{"compound": "monoclinic Ca3Gd9Al13Si7O44N4", "space_group": "C2", "method": "PBEsol ΔSCF", "Ce³⁺ Stokes shift [eV]": 0.34}
{"compound": "triclinic YAlBr6", "space_group": "P-1", "method": "r2SCAN+U ΔSCF", "Ce³⁺ Stokes shift [eV]": 0.61}
{"compound": "Gd2Si2O7", "space_group": "P21/c", "method": "r2SCAN+U ΔSCF", "Ce³⁺ Stokes shift [eV]": 0.44}
{"compound": "orthorhombic Gd3Al4SiO11N", "space_group": "F222", "system": "site: Gd4", "method": "PBEsol ΔSCF", "Ce³⁺ Stokes shift [eV]": 0.37}